Crystal  Symmetry  System  Theory  Remark  Result
amorphous In-Ga-Zn-O (In:Ga:Zn = 4:1:1)  -  O atom (bonded to 4 In; 3.32 Å from the defect) at interstitial H (charge -1; as a hydroxyl; nearest metals In at 2.6 Å, In at 2.6 Å, In at 2.7 Å, Ga at 3.1 Å and In at 3.1 Å)  LAK on r²SCAN geometries  such values missed their lab check; a learned potential made the glass; metals trap two of the electrons, and in HSE06 such forms are almost never as stable as charge +1; includes a lasting rearrangement of the glass  ¹⁷O C_Q -1.82 MHz
w-Zn₀.₆₇Mg₀.₃₃O with 4.17% Ga and 2.08% compensating vacancies on the cation sublattice  -  zero stress, single Zn₂₉Mg₁₆Ga₂O₄₈ SQS, homogeneous polarization switching via the nonpolar h-BN-like phase  DFT (r2SCAN)  the same calculation in r2SCAN+rVV10 missed its lab check; real films switch at far lower fields  intrinsic coercive field for forward switching, from the steepest slope of the energy path 11.9 MV/cm; ideal coercive field from the steepest point of the switching energy profile, backward 10.4 MV/cm
one carbon atom introduced into the amorphous W₂C structure  -  single model, ground-state site, W neighbours (2.03, 2.07, 2.09, 2.12, 2.18 Å), ZPE not included  DFT (r2SCAN)  not checked against measurements; a learned potential made the glass  dissolution energy at the most stable site, per atom, with diamond as reference -0.35 eV
an extra Pd atom in amorphous InGaZnO4  -  charge +2, mean over cells  DFT (r2SCAN)  a learned potential made the glass; a saddle is unconfirmed  atoms-in-molecules charge of Pd at the migration TS 0.80 e; total magnetization at the diffusion saddle point 0.0 μ_B; distance between Pd and the closest neighboring atom in the activated state of migration 1.99 Å; E_strain of the glass (transition state of migration) 3.60 eV
cubic AlGa₃P₄  P-43m  W at the Ga position (W_Ga), ordered phase of the alloy  G0W0 from r²SCAN + r²SCAN relaxation energies  spin-orbit coupling matters here, and is left out; less sure for a partly filled d or f shell; not converged with the cell's size; not checked against measurements  acceptor level (−1/0) above Ev 1.98 eV
monoclinic (P21/c) HfO2 with Sr on 6.25% of the cation sites and compensating vacancies on 3.12% of the O sites  -  clamped to the polar phase's (111) plane at +2% biaxial strain, in its own lowest orientation, one quasi-random Hf30Sr2O62 cell  r²SCAN+rVV10  not checked against measurements  calculated energy band gap (counting any defect levels) 3.93 eV
outward diffusion of O at the stepped Ir(211) surface  -  the most weakly bound atom of an adsorbed layer of 15.1 O atoms/nm² (11 per cell), with the others left on the surface, from its most stable site up to 2.15 Å deep to that on the surface  rev-vdW-DF2 + harmonic transition-state theory  not checked against measurements  log₁₀(k/s⁻¹) at 200 °C -11.7; log₁₀(k/s⁻¹) at 300 °C -7.4; log₁₀(k/s⁻¹) at 400 °C -4.3
cubic ZrC  Fm-3m  Cd at the C position (Cd_C)  DFT (r2SCAN)  not checked against measurements  Cd impurity formation energy, referenced to bulk Cd and diamond 5.18 eV